compound, symmetry, theory, remark, relative energy E_rel (reference: P21/c structure) [meV/atom]
AuS, Fm-3m, HSE06+D3(BJ), doubtful: it includes the strain energy of another functional's geometry, 246.4
cubic C6N4 (TCNE), "Pm-3m, cubic", r2SCAN, doubtful: it includes the strain energy of another functional's geometry, -260.3
cubic SnSe2 (tin(IV) selenide), "Pa-3, cubic", MACE-MPA-0 (machine-learned potential), doubtful: it includes the strain energy of another functional's geometry, 173.3
monoclinic La2ZnPtO6, "C2/m, monoclinic", PBEsol, -, 14.94